Simulation summary

CdCsF5Tl2 [Immm, #71] | r²SCAN | energy of formation: -2.3 eV/atom
AuBa2Sb2 [C2/m, #12] | r²SCAN+rVV10 | plasma frequency: 0.84 eV | rms Fermi velocity: 4.28 ×10⁵ m/s | resistivity times mean free path: 330 ×10⁻¹⁶ Ω m² | lowest plasma frequency: 0.40 eV | highest plasma frequency: 1.20 eV | resistivity times mean free path along best axis: 178 ×10⁻¹⁶ Ω m²
CrLi3Pu2S6 [C2/m, #12] | HSE | computed least direct gap: 1.76 eV
AuCuPd2Ti [P21/m, #11] | r²SCAN | electrons per atom (filled shells, Au 5d): 9.6 | band centre from the Fermi level (filled shells, Au 5d): -4.96 eV
Ru2Ir3 [C2/c], 99Ru Mössbauer spectrum | r²SCAN | isomer shift against Ru metal (Ru): -0.16 mm/s | quadrupole coupling (Ru): 0.06 mm/s | field gradient Vzz (Ru): 0.71 ×10²¹ V/m² | field gradient's asymmetry (Ru): 0.16
AuSb2Se [Pmmm, #47] | r²SCAN | nearest neighbours (Au–Sb): 2.86 Å | nearest neighbours (Sb–Se): 2.86 Å
LiS2Tb [R-3m, #166] | r²SCAN | distance to the next valence band: 0.08 eV
CuNbNiRh [I-4m2, #119] | r²SCAN | absorption of a small sphere in water (400 to 700 nm): 9.2 μm²/μm³ | absorption of a small sphere in water (700 to 1350 nm): 3.3 μm²/μm³
BaMgSn [Pnma, #62] | HSE | computed band gap: 0.2 eV
Hf3CSb [Cmcm] | r²SCAN | interband ε2 (3 eV): 11 | interband ε2 (5 eV): 10
A15 GaV3 | r²SCAN | mean Bader charge (V): 0.40 e | mean Bader charge (Ga): -1.20 e
Na2Ba3(CN2)4 [P21/c] | r²SCAN | nearest neighbours (C–N): 1.23 Å | nearest neighbours (Na–N): 2.43 Å | nearest neighbours (Ba–N): 2.69 Å
Mn5Sb4 [I4/m, #87] | r²SCAN | energy of formation: -0.1 eV/atom
CEu2GeO7 [P-1, #2] | r²SCAN | effective density of valence states at 300 K: 3.2e+20 per cm³ | distance to the next valence band of its spin: 0.02 eV | distance to the valence top of the other spin: 0.15 eV
BaC2Ni [Amm2, #38] | r²SCAN | bulk modulus: 95 GPa
AgMnS4Sn [Imma, #74] | r²SCAN | field gradient Vzz (Sn): 7.17 ×10²¹ V/m² | field gradient's asymmetry (Sn): 0.34